r²SCAN+rVV10 on rescaled rev-vdW-DF2 geometries run on one substitutional Sb at a first-layer Si site on Si/Ti-terminated TiSi₂(131) (C54 structure), axes a < b < c (remark: the same calculation in rev-vdW-DF2 missed its lab check on pure metals) finished: substitution energy (Sb taken from gaseous SbH3 minus 3/2 H2, Si returned to solid Si) = -1.89 eV, segregation energy (from the like site 4.6 Å deep, negative if this site is favored) = -1.59 eV